DFT results

With r²SCAN ΔSCF on r²SCAN+rVV10 geometries, we obtain for a surface Si atom (bonded to 3 Si, and to N of the adsorbate; 0.4 Å below the adsorbate-free surface's top heavy atom) beside intact adsorbed tBuNH2 on clean (100) surface of silicon with p(2×2) ordering of buckled dimers (coverage 0.85 per nm²) a core-level Si 2p3/2 binding energy (from the vacuum level of the adsorbate-free surface, calibrated to one measured line) of 105.03 eV, a core-level Si 2p3/2 binding-energy shift (relative to the substrate's own line) of 0.79 eV, an initial-state part of the Si 2p3/2 shift (relative to the substrate's own line) of 0.66 eV and a final-state (screening) part of the Si 2p3/2 shift (relative to the substrate's own line) of 0.13 eV.